When the HfSSe-on-HfS2 bilayer, with the HfSSe layer ordered Se-Hf-S upward, going from AbC AbC to AbC BcA stacking by sliding (sites lettered from the bottom, anions in capitals, strained to a common lattice) is calculated with rev-vdW-DF2 (remark: not checked against measurements), the a is 3.645 Å, the change in the vacuum-to-vacuum electric potential difference, top minus bottom is 33.6 mV and the 2D switchable OOP polarization (half the absolute change in dipole moment per area) is 0.149 pC/m.
When a monolayer of GaInSe3 adopting the α-In2Se3 structure, layer sequence Se–In–Se–Ga–Se from top to bottom (relaxed from a polar start, fourfold metal below and sixfold above) is calculated with r²SCAN+rVV10, the a is 3.919 Å.
When 4-layer GaS with AbbA BccB CbbC BaaB stacking (sites lettered from the bottom, anions in capitals) is calculated with r²SCAN+rVV10, the in-plane lattice constant held at the single-layer value is 3.576 Å.
We ran DFT-LDA on an α-In2Se3-type monolayer of Al2SSe2 (S-Al-Se-Al-Se from the bottom) (relaxed from a polar start, fourfold metal below and sixfold above) (remark: not checked against measurements; another form is lower than the polar one) and found that its a is 3.644 Å, its distance between the top and bottom atomic planes is 6.08 Å, its zX,mid − (zM1 + zM2)/2 is 0.364 Å, its 2D polarization Pz (+z upward, normal to the layers) is -16.31 pC/m and its electrostatic potential step ΔV (upper minus lower vacuum) is -1.842 V.
When a bilayer of GaSe-type Ga2SeTe (Se-Ga-Ga-Te from the bottom) sliding from AbbA BccB to AbbA CaaC stacking (sites lettered from the bottom, anions in capitals) is calculated with rev-vdW-DF2 (remark: not checked against measurements), the in-plane lattice constant held at the single-layer value is 3.945 Å, the change in the vacuum-to-vacuum electric potential difference, top minus bottom is 62.0 mV and the 2D switchable OOP polarization (half the absolute change in dipole moment per area) is 0.275 pC/m.
We ran DFT-LDA on a parallel bilayer of GaSe-type AlS on PtS2 sliding from AbC AbbA to AbC BccB stacking (sites lettered from the bottom, anions in capitals, strained to a common lattice) (remark: not checked against measurements) and found that its a is 3.516 Å, its change in the vacuum-to-vacuum electric potential difference, top minus bottom is -183.3 mV, its 2D switchable OOP polarization (half the absolute change in dipole moment per area) is 0.811 pC/m, its sliding energy barrier per cell from AbC AbbA stacking is 18.46 meV per unit cell, its sliding barrier normalized by interface area, starting from AbC AbbA stacking is 1.724 meV/Å^2 and its activation energy for interlayer sliding from AbC BccB stacking is 13.73 meV per unit cell.
When a pair of identically oriented GaSe monolayers undergoing interlayer slip from AbbA BccB to AbbA CaaC stacking (at +4% biaxial strain, sites lettered from the bottom, anions in capitals) is calculated with optB86b-vdW (remark: not checked against measurements), the lattice constant (fixed at the monolayer value under this strain) is 3.924 Å, the change in the vacuum-to-vacuum electric potential difference, top minus bottom is 26.0 mV, the 2D switchable OOP polarization (half the absolute change in dipole moment per area) is 0.115 pC/m, the single-layer 2D elastic constant C11 is 54.8 N/m and the single-layer 2D elastic constant C12 is 8.3 N/m.
We ran rev-vdW-DF2 on a 6-layer stack of WS2 in AbA BcB AbA CaC AbA BcB stacking (sites lettered from the bottom, anions in capitals) (remark: not checked against measurements) and found that its in-plane lattice constant held at the single-layer value is 3.170 Å, its electrostatic potential difference (vacuum above minus vacuum below) is -61.0 mV and its 2D polarization Pz (+z upward, normal to the layers) is -0.540 pC/m.
When the PtSSe-on-ZrS2 bilayer, with the PtSSe layer ordered S-Pt-Se upward, going from AbC AbC to AbC BcA stacking by sliding (sites lettered from the bottom, anions in capitals, strained to a common lattice) is calculated with optB86b-vdW (remark: not checked against measurements), the a is 3.639 Å, the change in the vacuum-to-vacuum electric potential difference, top minus bottom is 98.6 mV and the 2D switchable OOP polarization (half the absolute change in dipole moment per area) is 0.437 pC/m.
We ran r²SCAN+rVV10 on CuYP2S6 (monolayer, CuInP2S6-type) (relaxed from a polar start, dipole pointing up) (remark: another form is lower than the polar one) and found that its a is 6.200 Å.
When a 4-layer stack of MoSi2N4 in AbBcBbA CaAbAaC AbBcBbA BcCaCcB stacking (sites lettered from the bottom, anions in capitals) is calculated with r²SCAN+rVV10, the in-plane lattice constant held at the single-layer value is 2.891 Å.
We ran rev-vdW-DF2 on a bilayer of ZrSSe (Se-Zr-S from the bottom) on GaSe sliding from AbbA BaC to AbbA CbA stacking (sites lettered from the bottom, anions in capitals, strained to a common lattice) (remark: not checked against measurements) and found that its a is 3.748 Å, its change in the vacuum-to-vacuum electric potential difference, top minus bottom is -66.1 mV and its 2D switchable OOP polarization (half the absolute change in dipole moment per area) is 0.293 pC/m.
When the SnSSe-on-PtSe2 bilayer, with the SnSSe layer ordered S-Sn-Se upward, going from AbC AbC to AbC BcA stacking by sliding (sites lettered from the bottom, anions in capitals, strained to a common lattice) is calculated with rev-vdW-DF2 (remark: not checked against measurements), the a is 3.734 Å, the change in the vacuum-to-vacuum electric potential difference, top minus bottom is -44.4 mV and the 2D switchable OOP polarization (half the absolute change in dipole moment per area) is 0.197 pC/m.
We ran DFT-LDA on a bilayer of α-In2Se3-type In2S3 (fourfold side up) on α-In2Se3-type In2S3 (fourfold side down) sliding from AbBcA BaCcB to AbBcA CbAaC stacking (under a vertical pressure of 1 GPa, sites lettered from the bottom, anions in capitals) (remark: not checked against measurements; a layer's own planes slip at some shifts, so it may keep its form only by symmetry) and found that its in-plane lattice constant held at the single-layer value is 3.824 Å, its change in the vacuum-to-vacuum electric potential difference, top minus bottom is -48.8 mV, its 2D switchable OOP polarization (half the absolute change in dipole moment per area) is 0.216 pC/m and its maximum lateral force per unit area during interlayer sliding is 617 MPa.
When HfSSe over SnS2 (Se, Hf and S planes from the bottom up) under AbC AcB-to-AbC BaC sliding (sites lettered from the bottom, anions in capitals, strained to a common lattice) is calculated with optB86b-vdW (remark: not checked against measurements), the a is 3.669 Å, the change in the vacuum-to-vacuum electric potential difference, top minus bottom is -133.0 mV and the 2D switchable OOP polarization (half the absolute change in dipole moment per area) is 0.589 pC/m.
We ran DFT-LDA on the antiparallel MgCl2 (top)/PtSe2 (bottom) bilayer during a lateral shift from AbC AcB to AbC BaC stacking (sites lettered from the bottom, anions in capitals, strained to a common lattice) (remark: not checked against measurements) and found that its a is 3.636 Å, its change in the vacuum-to-vacuum electric potential difference, top minus bottom is -53.2 mV, its 2D switchable OOP polarization (half the absolute change in dipole moment per area) is 0.235 pC/m, its activation energy for interlayer sliding from AbC BaC stacking is 12.50 meV per unit cell, its areal energy barrier to sliding, leaving the AbC BaC stacking configuration is 1.091 meV/Å^2 and its activation energy for interlayer sliding from AbC AcB stacking is 10.58 meV per unit cell.